DFT results

Formula  Symmetry  System  Method  Result
In3Ga4AsSb6  Cm  -  OFR2  calculated highest occupied to lowest unoccupied eigenvalue gap 0.000 eV
ordered Si0.5Ge0.25Sn0.25  P-3m1  phosphorus substitutional on germanium (P_{Ge}), 1 in 8  vdW-DF3-opt1  calculated highest occupied to lowest unoccupied eigenvalue gap 0.000 eV
Zr3GeO8  I-42m  Fe substituting for Ge, 1 in 4  r2SCAN+rVV10  calculated highest occupied to lowest unoccupied eigenvalue gap 1.056 eV
theta-Al2O3  C2/m  Au substituting for Al (6-fold site), 1 in 12  DD-RSH-CAM  calculated highest occupied to lowest unoccupied eigenvalue gap 5.248 eV
RuAl2  I4/mmm  palladium substitutional on aluminum (Pd_{Al}), 5.56% Pd  DFT-r2SCAN  calculated highest occupied to lowest unoccupied eigenvalue gap 0.000 eV
orthorhombic perovskite SrSnO3  Pnma  chromium substitutional on tin (Cr_{Sn}), 1 in 8  DFT-HSE06  calculated highest occupied to lowest unoccupied eigenvalue gap 2.696 eV; total magnetization of the cell 2 Bohr magnetons; largest atomic spin magnetic moment 1.817 Bohr magnetons
InGa2Sb3  P3m1  silicon substitutional on antimony (Si_{Sb}) (site 3 of 6), 1 in 18  SCAN+rVV10  calculated highest occupied to lowest unoccupied eigenvalue gap 0.000 eV
Cd3Zn4S7  Cm  neutral zinc vacancy (V_{Zn}) (site 2 of 4), 28-atom cell  DD-RSH-CAM  calculated highest occupied to lowest unoccupied eigenvalue gap 0.000 eV; largest atomic spin magnetic moment 0.426 Bohr magnetons
Ti2Sn2S5Se3  Cm  neutral tin antisite on the selenium site (Sn_{Se}) (next to 2 Sn and 1 Ti), 24-atom cell  HSEsol  calculated highest occupied to lowest unoccupied eigenvalue gap 0.158 eV
Cs2Bi2O5  P1  nitrogen substitutional on oxygen (N_{O}) (site 5 of 5), 20% N  DFT-HSE06  calculated highest occupied to lowest unoccupied eigenvalue gap 0.000 eV
InGaAlSb3  Pm  -  DFT (LDA)  calculated highest occupied to lowest unoccupied eigenvalue gap 0.000 eV
brownmillerite Sr2In2O5  Ima2  potassium substitutional on strontium (K_{Sr}), 25% K  B1WC  calculated highest occupied to lowest unoccupied eigenvalue gap 0.000 eV